Calculated properties

r2SCAN meta-GGA run on Ca2Ni3GaSi4 [C222, no. 21], cobalt atom occupying a nickel lattice site (4-fold site), 1-in-9 replacement finished: unit-cell parameter a = 5.598 angstrom, b-axis lattice constant = 5.577 angstrom, unit-cell parameter c = 9.916 angstrom, average bond length at the dopant site (4 nearest neighbors) = 2.406 angstrom, atomic volume change ΔΩ/Ω_0 = -0.215 %
r2SCAN meta-GGA run on TiRhPtZn [I-4m2, no. 119] finished: unit-cell parameter a = 4.043 angstrom, unit-cell parameter c = 6.984 angstrom, D_calc = 11.96 g/cc, mean NN distance = 2.671 angstrom, shortest interatomic distance = 2.671 angstrom
r2SCAN meta-GGA run on Ta2NbRu [Fm-3m, no. 225] finished: unit-cell parameter a = 6.423 angstrom
HSE06 hybrid DFT run on rhombohedral LaGaO3 [R-3c], Ag substituting for Ga, 1 in 8 finished: unit-cell parameter a = 5.566 angstrom, unit-cell parameter c = 13.39 angstrom, average bond length at the dopant site (6 nearest neighbors) = 2.113 angstrom, atomic volume change ΔΩ/Ω_0 = 2.001 %
r2SCAN meta-GGA run on Ca4PtBiO [I4mm], S substituting for O, 1 in 5 finished: unit-cell parameter a = 4.723 angstrom, unit-cell parameter c = 16.01 angstrom, average bond length at the dopant site (5 nearest neighbors) = 2.635 angstrom, atomic volume change ΔΩ/Ω_0 = 3.860 %
HSE06 hybrid DFT run on Al2SiO5 [Pnnm, no. 58], iron atom occupying an aluminum lattice site (5-fold site), 1-in-16 replacement finished: unit-cell parameter a = 7.823 angstrom, b-axis lattice constant = 7.917 angstrom, unit-cell parameter c = 5.569 angstrom, average bond length at the dopant site (5 nearest neighbors) = 1.922 angstrom, atomic volume change ΔΩ/Ω_0 = 0.909 %
r2SCAN meta-GGA run on RhCoCuAl3 [Amm2, no. 38] finished: unit-cell parameter a = 2.895 angstrom, b-axis lattice constant = 4.152 angstrom, unit-cell parameter c = 12.50 angstrom, D_calc = 6.772 g/cc, mean NN distance = 2.495 angstrom, shortest interatomic distance = 2.450 angstrom
r2SCAN+D3(BJ) run on TiPt3Te8 [P-3m1, no. 164] finished: unit-cell parameter a = 3.995 angstrom, unit-cell parameter c = 22.30 angstrom
r2SCAN meta-GGA run on Zr4P3S [R-3m], Nb substituting for Zr (next to 6 P), 1 in 16 (remark: doubtful: the cells may differ in a second way, such as a distortion that only some of them made, so their differences needn't come from the stated change) finished: unit-cell parameter a = 3.727 angstrom, unit-cell parameter c = 36.79 angstrom, atomic volume change ΔΩ/Ω_0 = -0.595 %
r2SCAN meta-GGA run on Ti4CrCN4 [C2/m, no. 12] (remark: not the ground state) finished: unit-cell parameter a = 9.920 angstrom, b-axis lattice constant = 2.995 angstrom, unit-cell parameter c = 7.330 angstrom
r2SCAN+D3(BJ) run on HfVS4 [P-3m1], Ga substituting for V, 1 in 6 finished: unit-cell parameter a = 3.519 angstrom, unit-cell parameter c = 22.93 angstrom, average bond length at the dopant site (6 nearest neighbors) = 2.729 angstrom, atomic volume change ΔΩ/Ω_0 = 3.331 %
r2SCAN+rVV10 run on WMo3STe7 [P1], Bi substituting for Te (site 7 of 7), 1 in 28 finished: unit-cell parameter a = 3.496 angstrom, b-axis lattice constant = 6.022 angstrom, unit-cell parameter c = 14.57 angstrom, average bond length at the dopant site (3 nearest neighbors) = 2.862 angstrom, atomic volume change ΔΩ/Ω_0 = 0.080 %
r2SCAN meta-GGA run on zinc-blende mercury sulfide, gold atom occupying a mercury lattice site, 1-in-27 replacement finished: unit-cell parameter a = 5.917 angstrom, average bond length at the dopant site (4 nearest neighbors) = 2.473 angstrom, atomic volume change ΔΩ/Ω_0 = -0.642 %
r2SCAN meta-GGA run on Hf4ZnGa [P4/mcc, no. 124] finished: unit-cell parameter a = 6.768 angstrom, unit-cell parameter c = 5.091 angstrom
DFT (PBEsol) run on potassium niobate [P4mm, no. 99] finished: unit-cell parameter a = 3.970 angstrom, unit-cell parameter c = 4.061 angstrom; vs expt.: a = 4.002, c = 4.064 Å (tetragonal perovskite)
r2SCAN meta-GGA run on Ca8As5S [I-4, no. 82] finished: unit-cell parameter a = 8.853 angstrom, unit-cell parameter c = 8.914 angstrom